DFT results

formula	symmetry	system	method	remark	result
H at an interstitial site in amorphous In-Ga-Zn oxide (In:Ga:Zn = 1:3:6 at. ratio)	-	154-atom sample no. 4, Fermi level at the conduction band minimum, against ½H2	DFT-HSE06	a learned potential made the glass; not checked against measurements; includes a lasting rearrangement of the glass	formation energy at the energetically preferred site for a hydroxyl beside a pair of trapped electrons, net charge -1 -1.05 eV
polar orthorhombic (Pca21) ZrO2 with Mg on 3.12% of the cation sites and compensating vacancies on 1.56% of the O sites	-	(111) film at 0% biaxial strain, one quasi-random Zr31MgO63 cell, uniform polarization reversal with oxygen crossing the cation planes, through Pbcm	DFT-r2SCAN	not checked against measurements	activation barrier for ferroelectric switching 138.2 meV per formula unit; energy of the polarization-reversed state with respect to the starting state, for a fixed dopant arrangement 0.0 meV per formula unit; Ps along c (ΔP/2) 67.0 μC cm⁻²
Si(100)-(2×1), with one H on each dimer atom	-	MoO2Cl2 adsorbed, 1.18 nm² cell	r²SCAN+rVV10	not checked against measurements; a lower, reacted state exists	adsorption energy of the intact molecule, negative when bound -0.44 eV
CH3CCHC(CH3)O adsorbed on IrAl(110) exposing both Al and Ir atoms	-	-	r²SCAN+rVV10//rev-vdW-DF2	the same calculation in rev-vdW-DF2 missed its lab check	formation energy relative to CH4(g), H2O(g) and H2(g) 4.43 eV
reaction Rh(CH3C(O)CHC(CH2)O)(acac)2* → Rh(acac)2* + CH3C(O)CHC(CH2)O* on Rh(211)	-	acac: acetylacetonate	optB88-vdW//rev-vdW-DF2	this method puts whole depositions too far uphill	reaction energy E_rxn, non-interacting separate adsorbates -0.55 eV
the aqueous cleavage of the Ge-O bond of GeF3-OGe(OH)3 (a cluster model of GeO2) by HF with H3O⁺	-	3 further explicit waters, etchant at 1 mol/L, its parts already together, associative path	B3LYP-D4/C-PCM	this method missed its lab check	Gibbs free energy at 25 °C of the upper point relative to the lower point (points taken from the ωB97M-V barrier) 37.1 kJ mol⁻¹
gaseous WF5(NEtMe)	-	name: (ethylmethylamido)pentafluorotungsten	ωB97M-V//ωB97X-D3(BJ)	-	energy change on structural relaxation of the anion after vertical electron attachment -0.35 eV
a free-standing (100) film of 5 cation layers cut from α-PbO2-type (Pbcn) GeO2	-	indexed on a 4.3 × 5.3 × 4.8 Å cell, bare	one-shot HSE06 on r²SCAN+rVV10 orbitals and geometries	not checked against measurements; the k-mesh can miss a band edge	mean electron affinity χ of the two faces, referenced to the bulk conduction band minimum 6.19 eV
the gas-phase reaction Hf(CH3)2Cp2 + cyclo[CH2SiH2CH2SiH2] → Hf(CH2SiH2CH2SiH2(cyclo[CHCHCHCHCH]))(CH3)2Cp	-	second reactant: a molecular model of a carbosilane ring of two Si; surface modeled: a low-k organosilicate	PW6B95-D3(BJ)//ωB97X-D3(BJ)	not checked against measurements; another of the model's groups binds in the highest saddle, which may lie too low; part of the path wasn't followed, so the barrier may be higher	298 K activation enthalpy for the singlet channel measured from the separated-reactant asymptote 189.4 kJ mol⁻¹
C54 TiSi2	Fddd, No. 70	germanium–vacancy pair moving on the silicon sublattice, path: the lowest for long-range travel along one line	DFT-PBEsol	a rival form or path lies close; not checked against measurements	ΔP_min, lowest principal value of the transition-state elastic dipole tensor less the orientational average of the ground-state one (P > 0 for expansion) -3.4 eV; ΔP2 (ΔP1 ≤ ΔP2 ≤ ΔP3), principal values of the saddle-point elastic dipole minus the orientation-averaged ground-state dipole, positive = expansive 2.8 eV; maximum eigenvalue of the elastic dipole difference P_saddle − ⟨Pgs⟩, with ⟨ ⟩ the average over orientations (positive = expansive) 5.2 eV
gaseous B(vinyl)2⁺	-	singlet, cation of: divinylboron	ωB97X-D3(BJ)	-	distance between the central B atom and a coordinating C atom 1.467 angstrom; angle between two B–C bonds 177 °
clean Mo(110) surface	-	surface Mo atom (bonded to 10 Mo, and to O and Mo of the adsorbate; level with the adsorbate-free surface's top heavy atom) beside intact adsorbed MoO2Cl2, coverage 0.89 per nm²	r²SCAN ΔSCF on r²SCAN+rVV10 geometries	its lab check passed, but had no case like this; partly dissociated, with a bond stretched by over 18%; at best metastable, as a reacted form is lower	binding energy Eb of the molybdenum 3d5/2 level with respect to the Fermi energy after calibration to one experimental line 227.78 eV; Mo 3d5/2 relative binding energy (substrate line set to zero) -0.11 eV; Mo 3d5/2 XPS shift due to initial-state effects, measured from the substrate's own peak -0.03 eV; final-state contribution to the Mo 3d5/2 core-level shift relative to the substrate peak -0.08 eV
clean Cu(111) surface	-	surface Cu atom (bonded to 9 Cu, and to C of the adsorbate; level with the adsorbate-free surface's top heavy atom) beside intact adsorbed HCHO, coverage 1.14 per nm²	r²SCAN+rVV10	-	shortest Cu–Cu bond length 2.45 angstrom; largest bond length d(Cu–Cu) 2.65 angstrom; Cu(surface)-C(adsorbate) bond distance 2.04 angstrom
gas-phase reaction BBr3(PMe3) → BBr3 + PMe3	-	-	a collision-limit estimate on ωB97M-V//PBE0-D3(BJ)	not checked against measurements	log10 k∞ (s⁻¹), upper bound, 200 °C 2.7; log10 k∞ (s⁻¹), upper bound, 300 °C 5.5; log10 k∞ (s⁻¹), upper bound, 400 °C 7.4
gas-phase ion-pair formation e⁻ + Ti(C5Me5) → Ti⁺ + C5Me5⁻ + e⁻	-	-	ωB97M-V//ωB97X-D3(BJ)	not checked against measurements; far from the other functionals; a ground state's spin is unsure	thermochemical onset at 0 K 8.48 eV
a-InGaZnO (In:Ga:Zn = 4:1:1)	-	O atom (bonded to 2 In and 1 Zn at 1.94 to 2.08 Å), defect-free, quenched sample 2	r²SCAN with semicore states	such values missed their lab check; a learned potential made the glass	NQCC C_Q for ¹⁷O 4.97 MHz
isolated chlorine adatom on an unsupported 2H-MoSe2 monolayer	-	-	dielectric-dependent range-separated hybrid r²SCAN	-	highest thermodynamically stable charge state 1 e; lower end of the range of stable charges -1 e
Si substituting for Al at the 180° domain wall on (21-30) in wurtzite AlN	-	an IDB* with a kink every 2½ cells, whose step moves those kinks, charge +1, one defect per 123 Å² of wall	LDA on r²SCAN+rVV10 geometries	not checked against measurements; uncorrected for its images' field, which can attract the wall	E_bind (defect–wall, positive when attractive) 0.096 eV; absolute domain-to-domain energy difference of the defect 0.000 eV
the gas-phase reaction MoOCl4 + SiF(OH)(OSiH3)2 → MoO(OSiF(OSiH3)2)Cl3 + HCl	-	second reactant: a molecular model of a silanol beside a fluoride; surface modeled: silica	ωB97X-D3(BJ)	-	first reactant's reacting Mo–Cl bond length 2.27 angstrom; Mayer bond order of the first reactant's reacting molybdenum–chlorine bond 1.09; q(Mo) (Hirshfeld, reactant 1) 0.82 e; r(H-O) for the reacting bond of reactant 2 0.96 angstrom; MBO of the reacting H–O bond in reactant 2 0.93
the reaction CH3CHCH2* → CH3CHCH* + H* on Al-terminated θ-CuAl2(001)	-	-	harmonic transition-state theory on rev-vdW-DF2	this method missed its lab check on barriers	log10 of the rate constant of the forward reaction in s⁻¹ at 200 °C -0.1; log10 of the rate constant of the forward reaction in s⁻¹ at 300 °C 2.2; log10 of the rate constant of the forward reaction in s⁻¹ at 400 °C 3.9; log₁₀(k_−1/s⁻¹), reverse step, per site with θ = 1 for each reacting adsorbate, T = 300 °C 1.8; log10 of the reactive uptake coefficient per gas-surface collision at T = 300 °C -6.0
amorphous HfO2 with 6.7 OH/nm²	-	reaction [C4H12NSi]* + Ru(tmm)(CO)3 → [C4H12NSi]Ru(tmm)(CO)2* + CO (Ru(tmm)(CO)3 = tricarbonyl(trimethylenemethane)ruthenium) at a full inhibitor layer of bis(dimethylamino)dimethylsilane (bound by SiMe2(NMe2)2 + H* → SiC4H12N* + C2H7N; 1.7 per nm²), less one molecule per cell,, 1.19 nm² cell, gas at 10 Pa	transition-state theory on HSE06-D3(BJ)//r²SCAN+rVV10	not checked against measurements; an unconfirmed saddle; one patch of a glass that a learned potential made; with estimated vibrations	lg(r_net / s⁻¹) per site, competing pathways excluded, T = 150 °C -19.6; lg(r_net / s⁻¹) per site, competing pathways excluded, T = 250 °C -15.8; lg(r_net / s⁻¹) per site, competing pathways excluded, T = 350 °C -13.2
Ir(111)-(2×2) with 0.25 ML of O in fcc sites	-	C atom (bonded to H and 2 C, and to Ir of the surface; C-C 1.42 to 1.47 Å, C-surface Ir 2.30 Å; one of 2 alike) of intact adsorbed benzene, coverage 0.98 per nm²	r²SCAN ΔSCF on r²SCAN+rVV10 geometries	not checked against measurements; a bond of the surface opens	core-level C 1s binding-energy shift (relative to C bonded to H and 2 C in gaseous C6H6, after adding the adsorbate-free surface's work function) -0.33 eV; initial-state part of the C 1s shift (relative to C bonded to H and 2 C in gaseous C6H6, after adding the adsorbate-free surface's work function) 2.63 eV; final-state (screening) part of the C 1s shift (relative to C bonded to H and 2 C in gaseous C6H6, after adding the adsorbate-free surface's work function) -2.96 eV
interstitial Li in amorphous Zr2Al2O7	-	charge +1, mean over cells	PBEsol on r²SCAN geometries	not checked against measurements; a learned potential made the glass	migration barrier over 10 Å from the lowest-energy site 1.90 eV
amorphous SiO2 with 4.1 OH/nm²	-	tetrakis(dimethylamido)zirconium adsorbed on a full inhibitor layer of acetic acid (bound by AcOH + OH* → C2H3O2* + H2O; 3.4 per nm²), 1.45 nm² cell	transition-state theory on r²SCAN+rVV10	not checked against measurements; one patch of a glass that a learned potential made; the slab has a lower form; with estimated vibrations	Arrhenius desorption activation energy of the intact molecule at 250 °C 0.97 eV; log10 of the pre-exponential factor for molecular desorption in s⁻¹ at 250 °C 22.2; common logarithm of k_des in s⁻¹ for the molecularly adsorbed species leaving intact at 150 °C 10.6; common logarithm of k_des in s⁻¹ for the molecularly adsorbed species leaving intact at 250 °C 12.8